{"formula": "Ag2SbAlSe4", "sg": "I-4", "xc": "r2SCAN", "hole effective mass mh* harmonically averaged over directions [m_e]": 0.585}
{"formula": "monoclinic ordered Na₀.₅Li₀.₅AuPbTe₂", "sg": "P2", "xc": "r2SCAN", "hole effective mass mh* harmonically averaged over directions [m_e]": 0.515, "frequency of the highest optical mode at Γ in the computed cell [1/cm]": 206.5, "ΔH_mix relative to NaAuPbTe₂ (P2/c) and LiAuPbTe₂ (P2/c) [meV/atom]": 1.081}
{"formula": "cubic Sr₃AsBr₃", "sg": "Pm3̄m", "xc": "GLLB-SC", "hole effective mass mh* harmonically averaged over directions [m_e]": 0.515}
{"formula": "rhombohedral SrSnF₆ (strontium tin fluoride)", "sg": "R3̄m", "xc": "mTASK", "remark": "doubtful", "hole effective mass mh* harmonically averaged over directions [m_e]": 2.770}
{"formula": "K2Cd2SnTe4", "sg": "C2/m", "xc": "r2SCAN", "remark": "doubtful", "hole effective mass mh* harmonically averaged over directions [m_e]": 0.625}
{"formula": "monoclinic ordered Cs₀.₅K₁.₅AuBi", "sg": "Pm", "xc": "HSE06", "hole effective mass mh* harmonically averaged over directions [m_e]": 1.583, "modulus of rigidity (Hill average) [GPa]": 6.01, "Young's modulus (Voigt–Reuss–Hill average) [GPa]": 15.84, "frequency of the highest optical mode at Γ in the computed cell [1/cm]": 149.5, "ΔH_mix relative to Cs₂AuBi (Cmcm) and K₂AuBi (Cmcm) [meV/atom]": 10.76, "νH": 0.318}
{"formula": "rhombohedral ordered Hg₀.₄Mg₀.₆S₀.₈Se₀.₂", "sg": "R3m", "xc": "r2SCAN", "hole effective mass mh* harmonically averaged over directions [m_e]": 0.314}
{"formula": "TiSi3C4", "sg": "Amm2", "xc": "r2SCAN", "remark": "doubtful", "hole effective mass mh* harmonically averaged over directions [m_e]": 1.977}
{"formula": "trigonal HfSi₂S₆", "sg": "P3̄1m", "xc": "r2SCAN+rVV10", "hole effective mass mh* harmonically averaged over directions [m_e]": 0.762, "ΔH_mix relative to SiS₂ (P3̄m1) and HfS₂ (P3̄m1) [meV/atom]": 94.77}
{"formula": "Cd5HgS4Se2", "sg": "C2", "xc": "r2SCAN+D3(BJ)", "hole effective mass mh* harmonically averaged over directions [m_e]": 0.662, "modulus of rigidity (Hill average) [GPa]": 19.25, "Young's modulus (Voigt–Reuss–Hill average) [GPa]": 44.55, "frequency of the highest optical mode at Γ in the computed cell [1/cm]": 325.7, "νH": 0.157, "longitudinal wave speed cL in a polycrystal [km/s]": 2.707}
{"formula": "Ba2Ca2SbTe2Cl", "sg": "I4/mmm", "xc": "AM05", "hole effective mass mh* harmonically averaged over directions [m_e]": 0.340}
{"formula": "tetragonal ordered KMg₀.₅Cd₀.₅As", "sg": "P4̄m2", "xc": "PBEsol+D3(BJ)", "remark": "doubtful", "hole effective mass mh* harmonically averaged over directions [m_e]": 0.476}